Compound, System, Theory, Remark, Result
"Al in place of Si at the interface of SiO2 on Si(111), abrupt model", 1.95×10¹⁴ per cm², DFT-r2SCAN, a nearly equal site gives another shift; energies inside the insulator are largely the cost of charging the slab; a lone dopant may differ; an idealized interface; this method failed its lab check, "energy difference ΔE for Si-site substitution in bulk-like Si, measured from the main interface site 0.81 eV; energy for Si-site substitution in the sixth atomic plane of Si with respect to the main interfacial site 0.75 eV; energy change on moving the impurity from the main interface site to a substitutional site in the third atomic layer of Si 0.53 eV; site energy w.r.t. the main interface site (substitutional, 1st Si atomic layer) 0.06 eV; ΔE(X_Si, interface) vs. main interface site 0.00 eV; dopant energy on the Si sublattice deep inside SiO2, relative to the primary interface site 1.97 eV"
stack of two FeC2N2S2 monolayers, -, r²SCAN+rVV10, this method failed a lab check: normal stiffness, normal stiffness 46.8 GPa/nm